Simulation summary

ab initio molecular dynamics (r2SCAN, at a learned potential's melting point) gives Pb7Mg12Sr2 (space group P-3) (remark: with its light atoms made heavier) a liquid-phase diffusion constant ⟨D⟩ averaged over all atoms at the computed melting point, from DFT-MD of 2.4 10⁻⁵ cm²/s.
ab initio molecular dynamics (r2SCAN, at a learned potential's melting point) gives Al14Au9Sm2 (space group I4/mmm) (temperature: melting, phases: both) (remark: with its light atoms made heavier) a liquid-phase diffusion constant ⟨D⟩ averaged over all atoms at the computed melting point, from DFT-MD of 2.1 10⁻⁵ cm²/s.
ab initio molecular dynamics (r2SCAN, at a learned potential's melting point) gives Al5Au3Mg (space group C2/c) (remark: with its light atoms made heavier) a liquid-phase diffusion constant ⟨D⟩ averaged over all atoms at the computed melting point, from DFT-MD of 2.9 10⁻⁵ cm²/s.